DFT results

GeAs$_{2}$Te$_{4}$ (space group R3m, no. 160) (R3m configuration, 30% heteroatomic pairs) was studied in rev-vdW-DF2, where its density of states within about 0.4 eV of the Fermi level equals 0.190 states/eV per atom and its energy relative to the R-3m order with 40% unlike pairs equals -0.996 meV/atom.
Within PBEsol, Mn$_{4}$Co$_{3}$Ni (space group P4/mmm, no. 123) is found to have an elastic constant C44 of 133.0 GPa, a Poisson's ratio (Hill average) of 0.283, a longitudinal speed of sound in a polycrystal of 6.404 km/s, a transverse speed of sound in a polycrystal of 3.521 km/s and an elastic Debye temperature of 520.8 K.
Within r2SCAN, NbNi$_{3}$Si$_{2}$ (space group C2/m, no. 12) is found to have a mean distance from the Nb site to its first shell of neighbours of 2.890 Å.
HfTiPtS$_{6}$ (space group Cm, no. 8) was studied in rVV10, where its hole mass (harmonic mean over directions) equals 0.938 m_e.
Within PET-OMat-S (machine-learned potential), EuAuP (space group I$\bar{4}$m2, no. 119) is found to have an elastic constant C44 of 30.11 GPa, a Poisson's ratio (Hill average) of 0.291, a longitudinal speed of sound in a polycrystal of 3.476 km/s, a transverse speed of sound in a polycrystal of 1.886 km/s and an elastic Debye temperature of 221.9 K.
AlB$_{2}$N$_{2}$As (space group Fmm2, no. 42) was studied in HSE06, where its computed band gap equals 1.73 eV.
HfTiVS$_{6}$ (space group P3m1, no. 156) (at the lattice parameters of HfTiVSe$_{6}$) was studied in r²SCAN+D3(BJ), where its mean distance to the nearest neighbour equals 2.479 Å and its mean distance from the S site to its 3 nearest neighbours equals 2.479 Å.
Within HSE06@PBE, K$_{3}$SeF (space group Pm$\bar{3}$m, no. 221) is found to have a computed smallest direct gap of 3.250 eV.